Computed values

compound & symmetry & case & method & remark & result \\
\hline
non-crystalline GeS2 & - & reaction S-S + NH3 → S-NH2 + H-S of one molecule with one S-S bond, d(S–S) = 2.02 Å for a single typical bond, attacked S: 1 S, 1 Ge, leaving S: 1 S, 1 Ge, 105° to the bond & rev-vdW-DF2 on r²SCAN+rVV10 geometries & barely checked against measurements; a learned potential made the glass; probably about 0.2 eV too low, to judge by coupled cluster on molecules; the highest of 2 saddles & transition-state energy (relative to the free gas and the empty glass) 1.99 eV; activation barrier (from the molecule's lowest state beside the bond) 2.36 eV \\
(111) face of bare aluminum & - & ordered monolayer of the thiol C2H6S (R-SH → RS* + ½ H2, R = ethyl), 4.15 molecules/nm², 2 per cell & rev-vdW-DF2 & this kind of calculation missed its lab check; such changes were mostly too negative; a thicker slab binds a little more weakly & change in work function on coating -0.94 eV \\
α-cristobalite SiO2(101) surface with 4.9 single silanol groups per nm² & - & C atom (in C6H18ClGaSbSi2; bonded to 3 H and Si; one of 6 alike) of the adsorbed product of the step O-GaCl2* + Sb(SiMe3)3 → O-GaCl(Sb(SiMe3)2)* + SiMe3Cl (earlier: GaCl3 monomer binds at O-H and loses Cl as HCl), coverage 0.61 × 10¹⁴ cm⁻² & HSE06 ΔSCF on r²SCAN+rVV10 geometries & its lab check passed, but had no case like this; the product may have lower forms; less sure, as electrons probably drifted into a level that the hole pulls down & core-level C 1s binding energy (from the vacuum level of the adsorbate-free surface, calibrated to one measured line) 289.62 eV \\
In0.5Ga0.5As(110) (clean surface) & - & O atom (bonded to Mo) of intact adsorbed MoO2Cl2, coverage 0.69 × 10¹⁴ cm⁻² & HSE06 ΔSCF on r²SCAN+rVV10 geometries & its lab check passed, but had no case like this; the alloy is an ordered stand-in; less sure, as electrons probably drifted into a level that the hole pulls down & core-level O 1s binding energy (from the vacuum level of the adsorbate-free surface, calibrated to one measured line) 535.77 eV \\
single Ag atom adsorbed on Nb(100) & - & - & DFT (PBEsol) & the same calculation in r2SCAN+rVV10 missed its lab check on barriers & hopping diffusion barrier in the easiest direction 0.557 eV \\
gaseous TeS & - & name: tellurium monosulfide & G0W0@ωB97X-D3(BJ)//ωB97X-D3(BJ) & not checked against measurements & binding energy of occupied level 1 (counted from the highest, with levels of like energy grouped) 8.7 eV; binding energy of occupied level 2 (counted from the highest, with levels of like energy grouped) 10.2 eV; binding energy of occupied level 3 (counted from the highest, with levels of like energy grouped) 11.6 eV; binding energy of occupied level 4 (counted from the highest, with levels of like energy grouped) 11.6 eV; binding energy of occupied level 5 (counted from the highest, with levels of like energy grouped) 12.2 eV; binding energy of occupied level 6 (counted from the highest, with levels of like energy grouped) 17.2 eV \\
thermal ALD of TiSi2 on Si/Ti-terminated C54-TiSi2(131) (axes a < b < c) from Ti(N(CH3)2)2Cl2, then Si3H8 & - & doses: 10 Pa for 2 s then 100 Pa for 10 s, with 5 s purges & a mean-field microkinetic model on RPBE//rev-vdW-DF2 (worse than guessing on published processes) & this model missed its lab check; growth from the precursor alone may be false; the model has no sink for the precursor's carbon, so any that stays limits growth; saturation is unsure, as dense layers rebuild the surface; no growth of TiSi2; that may be false, as this functional puts deposition too far uphill & net Si growth per cycle (300 °C) 0.0062 atoms/nm²; net Ti growth per cycle (300 °C) 0.00 atoms/nm²; net Si growth per cycle (400 °C) 0.037 atoms/nm²; net Ti growth per cycle (400 °C) 0.018 atoms/nm² \\
cubic diamond (carbon) & - & substitutional Pt (Pt(C)), net spin moment: 0 μB for charge +2, 1 μB for charge +1 & HISS & such barriers missed their lab check, and real ones can be far lower & classical capture barrier from the configuration-coordinate curves (hole capture at charge +1) 1.37 eV; Marcus capture barrier (hole capture at charge +1) 0.96 eV \\
(110) face of bare tungsten & - & ordered monolayer of the carboxylic acid C7H5F9O2 (R-COOH → RCOO* + ½ H2, R = 1H,1H,2H,2H-perfluorohexyl), 2.36 molecules/nm², 1 per cell & rev-vdW-DF2 & a carboxylate has bent over, and binds through its carbon too & number of gauche bonds in the tails 0 per cell; mean number of bonds to the surface 6 per molecule; mean bond length from the molecule's O to the surface's W 2.16 Å; mean bond length from the molecule's C to the surface's W 2.50 Å \\
unmodified HfO2(001) in the monoclinic phase & - & ordered monolayer of the alcohol C10H5F17O (R-OH → RO* + H*, R = 1H,1H,2H,2H-perfluorodecyl, H* on a surface anion) & rev-vdW-DF2 & not checked against measurements; the surface may rebuild to a lower form; a small difference, which magnifies errors & reaction energy per added molecule (on going from 2.53 to 3.79 per nm², negative if favourable) -2.3 eV \\
Ag on Ti's site in amorphous Ti42C17N41 & - & mean over sites & PBEsol on r²SCAN geometries & not checked against measurements; a learned potential made the glass; some hops differ from the host atom's; only 1 site gave a value; sites were chosen for an easy hop of the host's atom & binding energy to a neighbouring Ti vacancy (positive if they attract) 0.95 eV \\
amorphous 1:3:6 indium-gallium-zinc oxide & - & H atom (neighbours Zn at 1.59 Å (which has 3 O), Zn at 1.73 Å (4 O), Ga at 2.13 Å (3 O); nearest O at 2.43 and 2.59 Å) at an O vacancy with one H 2.3 Å away (charge 0; as H on metal; the missing O was bonded to 1 Ga and 2 Zn; the metals nearest to the vacant site are Ga at 1.7 Å, Zn at 1.8 Å, Zn at 2.2 Å, Zn at 2.6 Å and Ga at 3.2 Å) & HSE06 on r²SCAN geometries & not checked against measurements; a learned potential made the glass; this form is never the stable one in HSE06 & isotropic ¹H hyperfine coupling 204 MHz; principal ¹H hyperfine value (smallest in size) 199 MHz; principal ¹H hyperfine value (middle in size) 201 MHz; principal ¹H hyperfine value (largest in size) 210 MHz \\
CH2OH adsorbed on the (111) surface of Rh precovered with 2.5 Me-amd per nm² & - & 1.57 nm² cell, Me-amd: N,N'-dimethylacetamidinate & RPBE//rev-vdW-DF2 & the same calculation in rev-vdW-DF2 missed its lab check on clean surfaces & formation energy (against CH4(g), H2O(g) and H2(g)) 2.09 eV \\
Si-N bond breaking by aqueous NH4⁺/HF2⁻ etchant in the Si nitride model cluster Si(NHSiH3)(NH2)2-NHSiH3 & - & 3 extra explicit H2O, [preassociated etchant] = 1 M, associative mechanism & r²SCAN-D4/SMD//B3LYP-D4 & this method missed its lab check; probably overstates the barrier, as another protonated group would leave first; ωB97M-V's Si-N barriers are far below those from measured etch rates & Gibbs energy barrier at 25 °C (largest rise from the reactants or any minimum reached first) 47.3 kJ/mol; log10 of the Eyring rate per bond in s⁻¹ (25 °C, 1 mol/L of preassociated etchant) 4.5 \\
gaseous Ge(NMe2)2 & - & name: bis(dimethylamido)germanium & G0W0@ωB97X-D3(BJ)//ωB97X-D3(BJ) & not checked against measurements & binding energy of occupied level 13 (counted from the highest, with levels of like energy grouped) 20.6 eV; binding energy of occupied level 14 (counted from the highest, with levels of like energy grouped) 22.8 eV; binding energy of occupied level 15 (counted from the highest, with levels of like energy grouped) 27.3 eV \\
adsorbed CCHCHCC on the Al-terminated ZrAl3(110) slab in the D0₂₃ structure & - & - & rev-vdW-DF2 & - & shortest bond from adsorbate C to surface Al 1.93 Å; shortest bond from adsorbate C to surface Zr 2.49 Å; longest C-C bond length within the adsorbate 1.44 Å; longest C-H bond length within the adsorbate 1.10 Å \\
Ti on Hf's site near the interface of monoclinic HfO2(001) on amorphous SiO2 & - & 0.8 Å into the monoclinic HfO2 from interface 2, at a site bonded to 7 O, Fermi level at the VBM of monoclinic HfO2, against hcp Ti and hcp Hf & HSE06 hybrid DFT & one site in one model; a hybrid's energy for a metal is a doubtful reference; not checked against measurements & formation energy (charge 0) 1.26 eV; formation energy (charge -1) 5.82 eV \\
amorphous Ga-Zn-O with Ga:Zn = 1:5 & - & O atom (neighbours Zn at 1.98 Å (which has 4 O), Zn at 1.98 Å (4 O), Zn at 2.00 Å (4 O), Zn at 2.04 Å (4 O); 2.73 Å from the defect) at an O vacancy holding one H (charge +1; as H on metal; the missing O was bonded to 5 Zn; nearest metals Zn at 1.9 Å, Zn at 2.3 Å, Zn at 2.3 Å, Zn at 2.4 Å and Zn at 2.7 Å) & r2SCAN meta-GGA & not checked against measurements; a learned potential made the glass; without the cell's charged background, about 0.2 eV higher per unit of positive charge; with the core hole its sign may differ & initial-state O 1s binding-energy shift (relative to its element's mean in the defect-free film) 0.33 eV; initial-state O 1s binding-energy shift (relative to the same atom without the defect) 0.45 eV \\
gaseous Sn(OEt) & - & name: ethoxotin & G0W0@ωB97X-D3(BJ)//ωB97X-D3(BJ) & not checked against measurements & binding energy of occupied level 7 (counted from the highest, with levels of like energy grouped) 13.2 eV; binding energy of occupied level 8 (counted from the highest, with levels of like energy grouped) 13.7 eV; binding energy of occupied level 9 (counted from the highest, with levels of like energy grouped) 14.2 eV; binding energy of occupied level 10 (counted from the highest, with levels of like energy grouped) 15.7 eV; binding energy of occupied level 11 (counted from the highest, with levels of like energy grouped) 16.4 eV; binding energy of occupied level 12 (counted from the highest, with levels of like energy grouped) 20.1 eV \\
transition state of the gas-phase oxidative addition Rh(Me-amd)(CO) + CH4 → RhH(Me-amd)(CH3)(CO) & - & singlet path; Me-amd: N,N'-dimethylacetamidinate & ωB97X-D3(BJ) & - & C-H distance (breaking bond) 1.66 Å; C-H Mayer bond order (breaking bond) 0.26; Rh-C distance (forming bond) 2.09 Å; Rh-C Mayer bond order (forming bond) 0.80; Rh-H distance (forming bond) 1.53 Å; Rh-H Mayer bond order (forming bond) 0.76 \\
silicon (100) surface in the 2×1 reconstruction with one hydrogen atom at each end of every dimer & - & etch step (*Si)2(*SiH)SiH + H(g) → (*Si)(*SiH)SiH2 + *Si• (H• breaking the Si-Si back bond; biaxially strained by -2%), periodic slab with a lateral area of 1.14 nm² & HSE06-D3(BJ)//r²SCAN+rVV10 & not checked against measurements & reaction energy (from the separated reactants to the product) -0.91 eV \\
gold dialuminide (AuAl2) & Fm-3m & unsupported (100) film with a thickness of 0.8 nm, made, 5-atomic-layer slab, Al termination on both surfaces, 300 K, current ∥ [011] & r2SCAN meta-GGA & not checked against measurements & ballistic conductance per width (Fermi level shifted by -0.2 eV) 8.49 G₀/nm; ballistic conductance per width (Fermi level shifted by -0.1 eV) 9.33 G₀/nm; ballistic conductance per width (Fermi level shifted by +0.1 eV) 9.32 G₀/nm; ballistic conductance per width (Fermi level shifted by +0.2 eV) 8.64 G₀/nm \\
InAlP2 (indium aluminum phosphide) & P-4m2 & Re atom occupying an Al lattice site (Re(Al)) & HSE06 hybrid DFT & a charge may not be stable & highest stable charge 2 e \\
polar orthorhombic Hf0.75Zr0.25O2 (space group 29) with a cation-site Ge fraction of 6.25% & - & unstressed, one Hf23Zr7Ge2O64 SQS, +P to −P along the lowest unconstrained path located, 32 f.u. switched & HSE06 on r²SCAN+rVV10 geometries & not checked against measurements & switching barrier 24.6 meV per formula unit \\
homogeneous gas reaction SnCl4 + SiCl3 → SnCl3 + SiCl4 (abstraction route) & - & - & r²SCAN-D4//ωB97X-D3(BJ) & the same calculation in ωB97M-V missed its lab check on activation energies & activation enthalpy at 298 K (from separated reactants, doublet path) -10.0 kJ/mol \\
rutile magnesium difluoride & - & interstitial Ar atom (Ar(i)), using elemental reference phases for the atomic chemical potentials & HSE06 hybrid DFT & a lower state may be missing; not checked against measurements & formation energy with Fermi level in mid gap 5.22 eV; most stable charge with Fermi level in mid gap 0.00 e; formation energy with Fermi level at valence band top (charge 0) 5.22 eV \\
IrCl(CO)3* dissociation into IrCl(CO)2* and CO* on Ir(111) with 3.9 preadsorbed C2H5 per nm² & - & simulation cell of 1.03 nm² in the surface plane & harmonic transition-state theory on rev-vdW-DF2 & this method missed its lab check on clean surfaces' barriers; the layer rearranges into a higher form than its reference, and a lower one may exist; may be too fast, as any rise to the separated fragments isn't counted & log10 of the reaction probability per collision from the gas (300 °C, if the layer doesn't block it) 0.0 \\
the gas-phase protolysis B(CH3)(OCH3)2 + CH3OH → B(OCH3)3 + CH4 & - & - & ωB97X-D3(BJ) & - & reaction entropy at 298 K and 1 bar -36.9 J/(mol K); zero-point contribution to the reaction enthalpy -0.7 kJ/mol \\
scandium-doped Hf0.5Zr0.5O2 in the polar Pca2_1 phase, Sc on 12.5% of cation sites with compensating V_O on 3.12% of O sites & - & (111)-oriented film at +2% epitaxial strain, biaxial, one Hf14Zr14Sc4O62 special quasirandom structure, uniform switching through the t-phase & DFT (PBEsol) & the same calculation in r2SCAN+rVV10 missed its lab check; the polar phase is strongly distorted; real films switch at far lower fields & intrinsic coercive field from the path's steepest slope (forward) 3.0 MV/cm; intrinsic coercive field from the path's steepest slope (backward) 3.2 MV/cm \\
bare wurtzite ZnO(10-10) & - & recoil ejection of Zn from the surface, Zn recoil of 10.81 eV, one trajectory, polar 50° from the outward normal, azimuth random among open directions, Zn 0.34 Å below the topmost atom with 3 bonds to surface O atoms, 1.34 nm² cell, 0 K & r²SCAN molecular dynamics & may be off, as the trajectory didn't conserve energy well & kinetic energy of the Zn along the normal (at 169.39 fs) 0.41 eV; kinetic energy of the Zn along the normal (at 217.39 fs) 0.34 eV \\
fluorine occupying interstitial sites at the (101) twin boundary of MnP-structured NiSi & - & solute coverage 0.99 atoms/nm² & r²SCAN + Landauer transport & this method missed its lab check on pure metals' clean boundaries; a lower structure may exist; may not be converged & specific resistance added to the clean boundary's 0.28 fΩ m² \\
zincblende cadmium(II) telluride & - & Ru atom occupying a Cd lattice site (Ru(Cd)), net spin moment: 4 μB for charge 0, 3 μB for charge -1 & HSE06 + one-dimensional multiphonon theory & depends on where the coupling is taken; such values missed their lab check badly, and real capture can be far faster & direct multiphonon capture cross-section at 300 K (electron capture at charge 0) 3.8e-20 cm²; direct multiphonon capture cross-section at 150 K (electron capture at charge 0) 4.6e-21 cm²; direct multiphonon capture cross-section at 450 K (electron capture at charge 0) 8.8e-20 cm²; direct multiphonon capture coefficient at 300 K (electron capture at charge 0) 1.4e-12 cm³/s; activation energy of the capture cross-section near 300 K (electron capture at charge 0) 0.06 eV \\